Pt2Al3 (P-3m1, no. 164), free-standing (10-10) slab, 2.99 nm thick,, 25 atomic layers, both faces Al-terminated, 300 K, current along [1-210], by projection on atomic spheres
functional: r2SCAN
relative contribution of atomic layer 13 from the top (aluminum) to the ballistic conductance: 0.9 %

TiSi2 (Fddd, no. 70), free-standing (010) slab, 0.62 nm thick,, with a the shortest axis and c the longest, 9 atomic layers, both faces Si-terminated and cut 0.72 Å above the next Ti layer, with 4.9 O atoms/nm² adsorbed in an ordered layer on the top face, 300 K, current along [100], by projection on atomic spheres
functional: r2SCAN
remark: very sensitive to the Fermi level
relative contribution of atomic layer 6 from the top (silicon) to the ballistic conductance: 3.2 %
relative contribution of atomic layer 7 from the top (silicon) to the ballistic conductance: 4.3 %
relative contribution of atomic layer 8 from the top (titanium) to the ballistic conductance: 45.0 %
relative contribution of atomic layer 9 from the top (silicon) to the ballistic conductance: 5.6 %

NbSi2 (P6222, no. 180), free-standing [0001] nanowire (d = 1.01 nm), 36 atoms per repeat, as Nb12Si24, 300 K, current along the wire, by projection on atomic spheres
functional: r2SCAN
remark: partly reconstructed from the ideal cut; magnetic here, unlike the bulk, perhaps spuriously; functionals differ widely on its moments; its moments gain little, and may vanish with more k-points
proportion of the total ballistic conductance G_bal on atoms with reduced coordination: 86.0 %

Al3Ir (P63/mmc, no. 194), free-standing [0001] nanowire (d = 0.98 nm), 38 atoms per repeat, as Al28Ir10, 300 K, current along the wire, by projection on atomic spheres
functional: r2SCAN
remark: partly reconstructed from the ideal cut; magnetic here, unlike the bulk, perhaps spuriously; another spin state competes
proportion of the total ballistic conductance G_bal on atoms with reduced coordination: 86.0 %

OsAl (Pm-3m), free-standing 2.33 nm thick (110) film, 11 atomic layers, 300 K, current along [001], by projection on atomic spheres
functional: r2SCAN
proportion of the total ballistic conductance G_bal on the Al and Os atoms of plane 1 from the top: 10.9 %
proportion of the total ballistic conductance G_bal on the Al and Os atoms of plane 2 from the top: 9.4 %
proportion of the total ballistic conductance G_bal on the Al and Os atoms of plane 3 from the top: 7.7 %
proportion of the total ballistic conductance G_bal on the Al and Os atoms of plane 4 from the top: 8.7 %
proportion of the total ballistic conductance G_bal on the Al and Os atoms of plane 5 from the top: 8.8 %
proportion of the total ballistic conductance G_bal on the Al and Os atoms of plane 6 from the top: 8.8 %

TaC (Fm-3m, no. 225), free-standing (111) slab, 1.16 nm thick,, 9 atomic layers, both faces Ta-terminated, 300 K, current along [10-1], by projection on atomic spheres
functional: r2SCAN
relative contribution of atomic layer 1 from the top (tantalum) to the ballistic conductance: 19.4 %
relative contribution of atomic layer 2 from the top (carbon) to the ballistic conductance: 2.5 %
relative contribution of atomic layer 3 from the top (tantalum) to the ballistic conductance: 13.5 %
relative contribution of atomic layer 4 from the top (carbon) to the ballistic conductance: 3.2 %
relative contribution of atomic layer 5 from the top (tantalum) to the ballistic conductance: 22.9 %